crystal, space group, case, theory, remark, result
D022 TaAl3, I4/mmm, "Pd substituting for Al (site 2 of 2), 1 in 27", r²SCAN, -, lattice parameter along the a axis 3.822 angstrom; unit-cell edge length c 8.587 angstrom; mean dopant–neighbour distance over the 12 closest atoms 2.781 angstrom; relative change in volume per atom 0.239 %
PtAu5Zn2, R3m, middle pair, MACE-MPA-0 (machine-learned potential), -, binding energy Eb of the defect pair (negative for attraction) 0.340 eV
InSn₃Se₄ (110), "P4/mmm, No. 123", 14.8 Å slab, r²SCAN, "doubtful: the k-mesh, or the interpolation on it, may be too coarse", density of states N(E) averaged over approximately EF ± 0.2 eV 0.226 states/eV per atom
Pb3Sn2Se2Te3, C2/m, -, LDA, doubtful: it includes the strain energy of another functional's geometry, ΔEf -0.36 eV/atom
RbSe, "P31m, No. 157", "K on the Rb site (site 1 of 2), 1/18 substitution", PET-MAD-S 1.6 (machine-learned potential), -, energy of substitution -0.02 eV
Mg₂Cd₄Se₃Te₃, "Cm, No. 8", "neutral vacant Mg site (next to 3 Se and 1 Te), 36-site supercell", AM05, -, computed largest gap near EF 0.924 eV; computed E_LUMO − E_HOMO 0.000 eV
Pd2AuCu3, P4/mmm, -, EAM (force field), without LO-TO splitting, highest optical phonon frequency at Γ 208 1/cm
ordered Mg₀.₅Cd₀.₅S₀.₇₅Te₀.₂₅ (112̄0), "P3m1, No. 156", 8.4 Å slab, sX-LDA, -, computed band gap 2.18 eV
Zr₄TaN₄ (001), "I4/m, No. 87", 9.2 Å slab, r2SCAN+SOC, -, computed band gap 0.00 eV
Hf6P3SeS5, Cm, -, r2SCAN+D3(BJ), -, mass per unit volume 7.582 g/cm3; mean distance to the closest neighbouring atom 2.550 angstrom; lattice parameter along the a axis 6.297 angstrom; unit cell dimension b 10.91 angstrom; unit-cell edge length c 9.191 angstrom; conventional unit-cell parameter β 103.2 degrees
La₃PdSn₃Ge₂, "P6̄2m, No. 189", -, HSE, -, computed band gap 0.00 eV
Cd₃O₂Cl₂, "P2₁/c, No. 14", -, LDA, -, computed Eg (direct) 1.223 eV
CuZnAs, "F4̄3m, No. 216", "Cd on the Zn site, 1/8 substitution", HSE03, -, density of states N(E) averaged over approximately EF ± 0.4 eV 0.201 states/eV per atom
Cs₃PtO₄, "I4/mmm, No. 139", -, SOGGA, -, density of states N(E) averaged over approximately EF ± 0.2 eV 1.497 states/eV per atom
CsCuF₃, "I4/mcm, No. 140", -, WC, doubtful: it includes the strain energy of another functional's geometry, ΔEf -2.04 eV/atom
Ba2LaTaO6, R-3, "Ir substituting for Ta, 1 in 4", HLE17, -, net spin magnetization integrated over the cell 2 μB; largest atomic spin magnetic moment 1.188 μB
wurtzite GaP, "P6₃mc, No. 186", "Ti on the Ga site, 1/18 substitution", HSE, -, computed E_LUMO − E_HOMO 0.839 eV; net spin magnetization integrated over the cell 1 μB; largest atomic spin magnetic moment 0.825 μB
anti-CdI2-type Ti₂O, "P3̄m1, No. 164", "W on the Ti site, 1/18 substitution", TM, -, density of states N(E) averaged over approximately EF ± 0.4 eV 0.465 states/eV per atom
SrAcO2I, I4mm, "Te substituting for I, 1 in 5", r²SCAN, -, lattice parameter along the a axis 4.321 angstrom; unit-cell edge length c 13.67 angstrom; mean dopant–neighbour distance over the 22 closest atoms 4.065 angstrom; relative change in volume per atom -1.125 %
VHfNbC3, P3m1, "(11-20) surface, 6.2 Å film", HSE, -, computed band gap 0.00 eV
Sc₂Zn₂O₅, "P3̄m1, No. 164", -, r2SCAN+D3(BJ)-ATM, -, ΔEf -2.72 eV/atom
cotunnite-type MnF₂ (010), "Pnma, No. 62", 10.5 Å slab, HSEsol, not the ground state, EA 3.39 eV
ordered In₀.₅Ga₀.₅P, "R3̄m, No. 166", -, MACE-MPA-0 (machine-learned potential), -, mean atomic volume 23.4 Å³ per atom
Sc₁₀FeRu, "P1̄, No. 2", -, r²SCAN, -, bulk modulus B0 65 GPa